Computed values

We ran SOGGA on rhombohedral In3AlAs2Sb2 (R3m) and found that its G_Hill is 22.56 GPa, its Young's modulus E in the Hill approximation is 59.11 GPa, its second-order elastic constant C11 is 83.95 GPa, its second-order elastic constant C12 is 38.13 GPa and its second-order elastic constant C13 is 31.60 GPa.
When the (110) surface plane of monoclinic Pd2NiAu3Sn6 (C2/m) (4.0 Å slab) is calculated with HSE06, the work function φ is 4.3 eV.
When orthorhombic Rb2MgHF3 (Immm) is calculated with PBEsol, the lowest zone-center optical phonon frequency (negative if imaginary) is 77.98 cm⁻¹.
When the (010) surface plane of monoclinic Mg2ZrO4 (C2/m) (6.6 Å slab) is calculated with HSE06, the theoretical Eg^dir is 4.536 eV.
We ran r²SCAN on the (110) surface plane of tetragonal Y3Rh2In (P4/mmm) (9.5 Å slab) (remark: doubtful) and found that its density of electronic states g(E) within roughly 0.2 eV on either side of the Fermi level is 0.705 states/eV per atom.
When tetragonal CaLa2Pd2 (P4/mbm) is calculated with PET-OMAD-S (machine-learned potential) (remark: without LO-TO splitting), the highest phonon wavenumber at q = 0 (without LO–TO splitting) is 180 cm⁻¹.
We ran PBEsol+DMFT on a neutral Au-on-Al antisite in MnAu2Al (P63/mmc) (32-atom cell) and found that its largest persistent d-electron local moment in the paramagnet is 3.927 μ_B and its max. instantaneous d moment is 4.003 μ_B.
We ran r²SCAN on hafnium at the calcium position (Hf_Ca) in orthorhombic Ca2CuO3 (Immm) (1 out of 10) and found that its density of electronic states g(E) within roughly 0.4 eV on either side of the Fermi level is 0.214 states/eV per atom.
We ran PBEsol on the (010) surface plane of monoclinic Cs2BaSn2S4 (C2/m) (6.2 Å slab) and found that its E_vac − E_VBM is 4.2 eV.
When antimony at the copper position (Sb_Cu) in cubic Cu3N (Pm-3m) (1 out of 24) is calculated with PBEsol (remark: doubtful), the ΔE_sub is 1.1 eV.
When a (101) slab of Ca5Ag4Zn (around 7 Å thick, {510} surface in the parent cubic setting, substitutional Au on the outermost Ag sites) is calculated with r²SCAN, the density of electronic states g(E) within roughly 0.2 eV on either side of the Fermi level is 0.595 states/eV per atom.
We ran r²SCAN on the (110) surface plane of tetragonal Au2AgZn (P4/mmm) (8.3 Å slab) and found that its surface energy is 1.0 J m⁻².
We ran HSE06 on a neutral Ag-on-Cu antisite (next to 2 Ag, 4 Cu, 2 Ni and 4 Sn) in NiAg5Cu6Sn4 (Pm) (32-atom cell) and found that its density of electronic states g(E) within roughly 0.4 eV on either side of the Fermi level is 0.240 states/eV per atom.
When phosphorus at the silicon position (P_Si) in orthorhombic GeSiCSn (Pmc2_1) (1 out of 8) is calculated with PBEsol, the density of electronic states g(E) within roughly 0.4 eV on either side of the Fermi level is 0.141 states/eV per atom.
We ran r²SCAN on cubic RbKNaCuF6 (F-43m) and found that its enthalpy of formation is -2.6 eV per atom.
When the (11-20) surface plane of rhombohedral NiCu3Al (R3m) (9.1 Å slab) is calculated with PBEsol, the net spin moment is 0.0 μB/atom.
We ran HSE06 on Y4TeSSe4 (Cm) and found that its theoretical band gap Eg is 1.9 eV.
We ran HSE06 on Au substituting for Ni (3-fold site) in Ti4NbNi3Ge4 (Pm) (1 in 6) and found that its density of electronic states g(E) within roughly 0.4 eV on either side of the Fermi level is 0.468 states/eV per atom.
When the (010) surface plane of orthorhombic ZrPd2Si2 (Cmc2_1) (16.8 Å slab) is calculated with HSE12s, the work function φ is 4.3 eV.
We ran PET-OMat-S (machine-learned potential) on a neutral Sr vacancy in SrAg3Ga2 (P6/mmm) (36-atom cell, from the pure elements) and found that its energy of formation is 1.8 eV.
When the (001) surface of Ti3VC3 (Cmcm) (8.6 Å film) is calculated with HSE06, the density of electronic states g(E) within roughly 0.2 eV on either side of the Fermi level is 0.353 states/eV per atom.
We ran r²SCAN on the (010) surface plane of orthorhombic SrYAgSTe2 (Cmcm) (7.1 Å slab) and found that its surface energy is 0.5 J m⁻².
When a neutral selenium antisite on the tellurium site (Se_Te) in trigonal Hf3S3Se2Te (P3m1) (36-atom host supercell) is calculated with r2SCAN+D3(BJ), the density of electronic states g(E) within roughly 0.4 eV on either side of the Fermi level is 0.128 states/eV per atom.
When arsenic at the selenium position (As_Se) (site 2 of 3) in monoclinic V2Sn2S5Se3 (Pm) (1 out of 6) is calculated with rVV10, the ΔE_sub is 0.7 eV.
We ran SG4 on Ti4MoC4 (I4/m) and found that its density of electronic states g(E) within roughly 0.2 eV on either side of the Fermi level is 0.465 states/eV per atom.
We ran HSE06 on hexagonal RhPdAs (P-62m) and found that its theoretical band gap Eg is 0.0 eV.
When tetragonal MgRuNi2C (P4/mmm) is calculated with r²SCAN, the unit-cell edge length a is 3.807 Å and the cell parameter along the c axis is 3.975 Å.
When trigonal SrMgPt2Si2 (P-3m1) is calculated with PBEsol, the incompressibility is 98 GPa.
We ran r2SCAN+D3(BJ) on a free-standing 2D crystal of monoclinic Sn2S3Se (C2/m) (number of layers: 1) and found that its E_vac − E_VBM is 6.6 eV.
We ran vdW-DF3-opt2 on the (100) surface plane of tetragonal BaRh2Zn2 (I4/mmm) (11.2 Å slab) and found that its work function φ is 3.9 eV.
When N substituting for P (site 2 of 2) in In4Ga3P2As5 (Cm) (1 in 6) is calculated with PBEsol, the theoretical HOMO-LUMO energy gap ΔEHL is 0.000 eV.
We ran PBEsol on silicon at the germanium position (Si_Ge) in cubic IrGe2 (Fm-3m) (1 out of 16) and found that its density of electronic states g(E) within roughly 0.4 eV on either side of the Fermi level is 0.441 states/eV per atom.